DFT results

formula; space group; case; method; lattice thermal conductivity in its best direction at 300 K by the Boltzmann equation in HSE06 [W/(m K)]; mean lattice thermal conductivity with one isotope of each element at 300 K by the Boltzmann equation in HSE06 [W/(m K)]; share of the heat-carrying phonons' scattering that is by four-phonon collisions at 300 K by the Boltzmann equation in HSE06 [%]; free path beyond which half of the heat is carried at 300 K by the Boltzmann equation in HSE06 [nm]; lattice thermal conductivity along a at 300 K by the Boltzmann equation in HSE06 [W/(m K)]; lattice thermal conductivity along b at 300 K by the Boltzmann equation in HSE06 [W/(m K)]
BeCo₂O₄; Pnma; temperature: 300; hybrid DFT (HSE06); 89.65; 82.30; 1.1; 158.6; 73.06; 89.65